We ran r2SCAN+rVV10 on NHMe2/W(110) (bare surface) (coverage 0.88 per nm², intact) and found that its shortest bond from adsorbate N to surface W is 2.31 angstrom and its maximum adsorption-induced C–N bond length change is 0.026 angstrom.